r2SCAN meta-GGA gives missing O atom with F added, near the boundary of amorphous SiO2 on amorphous InGaZnO4 (3.3 Å from interface 1 on the amorphous InGaZnO4 side) (remark: one site in one model; includes a wider rearrangement of the stack; not checked against measurements) a binding energy (positive if bound) relative to a free F atom (charge +1 before and after) of 6.13 eV. r2SCAN with semicore states gives a Zn atom (bonded to 4 O at 1.95 to 2.12 Å) in amorphous In-Ga-Zn oxide (In:Ga:Zn = 1:1:2) (defect-free, quenched sample 4) (remark: such values missed their lab check; a learned potential made the glass) a quadrupole coupling C_Q of ⁶⁷Zn of 19.8 MHz. r2SCAN meta-GGA predicts that In-substituted wurtzite GaN (16.7% cation-site substitution) ((0001) film, equibiaxial strain 0%, one SQS realization, cell contents Ga40In8N48) (remark: not checked against measurements) has an electromechanical coupling kt² of 1.9 %. r2SCAN+rVV10 predicts that polar orthorhombic ZrO2 (space group 29) with cation-site Sr at 3.12% and compensating O vacancies on 1.56% of the O sublattice (biaxially strained (-3%) (111) film, single Zr31SrO63 SQS, coherent polarization reversal, O-crossing path through Pbcm (cation planes traversed)) (remark: this method missed its lab check; real films switch at far lower fields) has an intrinsic coercive field from the path's steepest slope (forward) of 12.4 MV/cm and an intrinsic coercive field from the path's steepest slope (backward) of 15.2 MV/cm. G0W0 from r2SCAN + r2SCAN relaxation energies predicts that the point defect As_{O} in ordered PbZr0.5Ti0.5O3 (space group R3m) (site 9b, coordination shell 1 Zr + 1 Ti + 1 Pb, d_avg = 2.19 Å) (remark: an unsure finite-size correction; the host's gap is unsure; not converged with the cell's size; not checked against measurements) has a transition level above valence band (+5/+3) of 2.19 eV. r2SCAN meta-GGA predicts that oxygen-deficient antipolar Pbca ZrO2 with cation fractions of 3.12% La and 3.12% Ga compensated by vacancies at 1.56% of the oxygen positions (cell and ions relaxed to zero stress, single Zr30LaGaO63 SQS cell) (remark: not checked against measurements) has a theoretical band gap (counting any defect levels) of 4.15 eV. r2SCAN-D4//ωB97X-D3(BJ) predicts that WO2Cl2 + CH3OH → WO2(CH3O)Cl + HCl (gas-phase protonolysis) (remark: the same calculation in ωB97M-V missed its lab check on activation energies) has an activation enthalpy at 298 K (from separated reactants, singlet path) of 7.3 kJ/mol. TASK predicts that Ir (remark: not checked against measurements) has a product ρλ of resistivity and mean free path (constant mean free path) of 3.71 ×10⁻¹⁶ Ω m². r2SCAN-D4//ωB97X-D3(BJ) predicts that the gas-phase dissociative ionization e⁻ + Sn(nBu)Cl2 → SnCl2 + nBu⁺ (rearranged) + 2 e⁻ (remark: not checked against measurements) has a thermochemical threshold energy at 0 K of 7.93 eV. r2SCAN meta-GGA predicts that a nearest-neighbor F_{i}–H_{i} pair in α-quartz SiO2 (M_tot = 1 μ_B at q = +1, M_tot = 0 μ_B at q = 0, metastable state at q = 0) (remark: one charge would lose its carrier to a band; from an extrapolated curve; such values missed their lab check) has a relaxation energy (charge +1, from the geometry of charge 0) of 1.26 eV and a Huang Rhys factor (charge +1, from the geometry of charge 0) of 30. r2SCAN meta-GGA gives interstitial La in amorphous Ta2O5 (E_F at midgap) (remark: not checked against measurements; a learned potential made the glass) a most stable charge state of 3 e. HSE06 (relaxed in HSE06) gives H at an interstitial site in a-Ga2O3 (remark: a learned potential made the glass; not checked against measurements; the RPA puts such levels lower in energy) a standard deviation over sites of the transition level (+1/-1) of 0.18 eV, a standard deviation over sites of the transition level (+1/-1, after any downhill hop at each charge) of 0.17 eV and a standard deviation over sites of the transition level (+1/-1, counting only the hydride at -1) of 0.21 eV. r2SCAN ΔSCF on r2SCAN+rVV10 geometries predicts that an N atom (bonded to 2 Si and Ge; one of 2 alike) of gaseous bis(bis(trimethylsilyl)amido)germanium (Ge(hmds)2) (one molecule in free space) has a core-level N 1s binding energy (from the vacuum level, calibrated to one measured line) of 402.20 eV, a core-level N 1s binding-energy shift (relative to N bonded to 3 H in gaseous NH3) of -3.32 eV, an initial-state part of the N 1s shift (relative to N bonded to 3 H in gaseous NH3) of -0.51 eV and a final-state (screening) part of the N 1s shift (relative to N bonded to 3 H in gaseous NH3) of -2.81 eV. non-spin-polarized r2SCAN+rVV10//rev-vdW-DF2 in VASP predicts that dissociation of adsorbed Rh(cyclo[C(CHCH3)CHCHCHCH]) into Rh* and cyclo[C(CHCH3)CHCHCHCH]* on Rh(211) (remark: the same calculation in rev-vdW-DF2 missed its lab check; these minima needn't be the lowest) has a forward barrier from the local minimum just before the transition state of 0.143 eV and a reverse barrier from the local minimum just after the transition state of 0.143 eV. optB88-vdW//rev-vdW-DF2 gives CoI2 on Al/Co-terminated CoAl(110) (remark: the same calculation in rev-vdW-DF2 missed its lab check) an adsorption energy (negative if bound) of -3.85 eV and a formation energy (against Co(s), HI(g) and H2(g)) of -2.98 eV. vdW-DF2 gives H2S adsorbed on the bare (0001) facet of Ru (molecularly adsorbed at 0.99 per nm²) (remark: the same calculation in r2SCAN+rVV10 missed its lab check; at best metastable, as a reacted form is lower in r2SCAN+rVV10) an adsorption energy (negative if bound) of -0.48 eV. B2GP-PLYP-D3(BJ)//ωB97X-D3(BJ) predicts that the gas-phase DEA channel ZnCl2(OH2) + e⁻ → ZnCl2⁻ + H2O (remark: not checked against measurements) has a thermochemical threshold energy at 0 K of -0.55 eV. PBEsol ΔSCF on r2SCAN+rVV10 geometries predicts that a surface O atom (bonded to 2 H and Zr; donating an H bond to F; 0.9 Å above the adsorbate-free surface's top heavy atom) beside reacted HF (split into F (on Zr) and H (on O)) on hydroxylated m-ZrO2(-111) slab with 4.5 bridge-bonded OH per nm² of surface (coverage 0.75 × 10¹⁴ cm⁻²) (remark: its lab check passed, but had no case like this; other products may be lower) has a core-level O 1s binding energy (from the vacuum level of the adsorbate-free surface, calibrated to one measured line) of 538.25 eV and a core-level O 1s binding-energy shift (relative to the substrate's own line) of 3.42 eV. r2SCAN meta-GGA predicts that an In atom (neighbours O at 2.13, 2.14, 2.18, 2.23, 2.24 and 2.26 Å; nearest metal Ga at 3.04 Å; 4.94 Å from the defect) at an O vacancy (charge +1; the missing O was bonded to 2 In and 1 Ga; nearest metals Ga at 1.8 Å, In at 2.4 Å, In at 3.0 Å, Zn at 3.1 Å and In at 3.4 Å) in amorphous InGaZnO4 of low density (5.53 g/cm³) (remark: a learned potential made the glass; it may ionize in a larger cell; this form is never the stable one in HSE06) has a net s spin on the atom (in its PAW sphere) of 0.005 electrons, a net p spin on the atom (in its PAW sphere) of 0.002 electrons and a net d spin on the atom (in its PAW sphere) of 0.001 electrons. DFT (PBEsol) gives O at the Σ5 (310)[001] symmetric tilt grain boundary in bcc Mo (one solute atom per 0.78 nm²) (remark: only its sign in r2SCAN was checked against measurements) a Rice-Wang change in the work of separation per solute atom (negative if embrittling) (solute at its most stable site on either fracture surface) of -2.08 eV. r2SCAN+rVV10 predicts that H2 adsorbed on AlN(0001), with NH2 on three in four of the top Al atoms and NH3 on the rest, carrying the product of N-H* + Mo(NtBu)2(NMe2)2 → N-Mo(NtBu)2(NMe2)* + HNMe2 (surface cell area 1.00 nm²) (remark: the polar slab has an unscreened field; the precursor's own reaction is doubtful) has a shortest distance from the molecule's H to the surface's H of 2.49 Å and a net Bader charge of the adsorbed molecule of 0.00 e. r2SCAN + transition-state theory with a kT/h prefactor predicts that near-interface Si dangling bond (back bonds: 2 Si, 1 O) in a HfO2/SiO2/Si(001) stack (0.6 Å into the Si from interface 1, the upper (001) face of Si against SiO2, total charge 0, reaction: Si• + H2O → Si-OH + H) (remark: one path at one site in one model; the released atom ends up bonded, not free; an end point may not be fully relaxed; not checked against measurements) has a log10 of the zero-point-corrected forward rate per second (at 125 °C) of -9.8, a log10 of the zero-point-corrected forward rate per second (at 400 °C) of -0.3, a log10 of the zero-point-corrected reverse rate per second (at 125 °C) of 5.2 and a log10 of the zero-point-corrected reverse rate per second (at 400 °C) of 8.6. RPBE on r2SCAN geometries predicts that Mo migration by the vacancy mechanism in Ti2AlC (space group P63/mmc) (on Al's site, paired with a vacancy of Al) (remark: the same calculation in r2SCAN missed its lab check; an upper bound) has an activation energy of diffusion at a fixed vacancy concentration of 0.70 eV. ωB97X-D3(BJ) predicts that gaseous WCl5(NCMe) (name: (acetonitrile)pentachlorotungsten) has a largest Cl-W-N angle of 180 degrees.